Simulation summary

Calculations on FeCo<sub>2</sub>B [Cmcm] with r²SCAN yield a magnetic moment per atom of 1.41 Bohr magnetons per atom. Calculations on YTh3Cr8Al6C6 [Cm] with PBEsol yield a magnetic moment per atom of 0.00 Bohr magnetons per atom. With r²SCAN, we obtain for Ba3Fe2Sc2P2O5 [I4/mmm] a magnetic moment per atom of 0.00 Bohr magnetons per atom. With r²SCAN, we obtain for WSiC2 [P63/mmc] a magnetic moment per atom of 0.00 Bohr magnetons per atom. With r²SCAN, we obtain for Ca<sub>2</sub>TaCrC<sub>2</sub>N<sub>2</sub> [P6<sub>3</sub>/mmc] a magnetic moment per atom of 0.00 Bohr magnetons per atom. With r²SCAN, we obtain for BaV<sub>3</sub>NS<sub>4</sub> [P2<sub>1</sub>/c] a magnetic moment per atom of 0.00 Bohr magnetons per atom. With r2SCAN+U, we obtain for LaCo<sub>2</sub>AlO<sub>5</sub> [P1] a magnetic moment per atom of 0.08 Bohr magnetons per atom. Calculations on BaWCu<sub>2</sub> [P-3m1] with r²SCAN (remark: the magnetic order is undecided) yield a magnetic moment per atom of 0.01 Bohr magnetons per atom. Calculations on Sc2GaO4 [R3m] with r²SCAN yield a magnetic moment per atom of 0.00 Bohr magnetons per atom. Calculations on FeMn2YSr2O9 [P3] with r2SCAN+U yield a magnetic moment per atom of 0.00 Bohr magnetons per atom. With r²SCAN, we obtain for Hf<sub>2</sub>Ta<sub>4</sub>W<sub>7</sub> [R-3m] a magnetic moment per atom of 0.00 Bohr magnetons per atom. With r²SCAN, we obtain for Zr3Mo2Co2Si2 [Pnma] (remark: the magnetic order is undecided) a magnetic moment per atom of 0.00 Bohr magnetons per atom. Calculations on LiCu2NbS4 [I-4] with r²SCAN yield a magnetic moment per atom of 0.00 Bohr magnetons per atom. With r2SCAN+rVV10, we obtain for YPd<sub>3</sub>Se<sub>4</sub> [Pm-3n] a magnetic moment per atom of 0.00 Bohr magnetons per atom. With r²SCAN, we obtain for Fe<sub>4</sub>Rh<sub>2</sub>O<sub>9</sub> [P-3c1] a magnetic moment per atom of 0.00 Bohr magnetons per atom. Calculations on FeGa<sub>2</sub>S<sub>5</sub> [P2<sub>1</sub>] with r2SCAN+rVV10 yield a magnetic moment per atom of 0.00 Bohr magnetons per atom.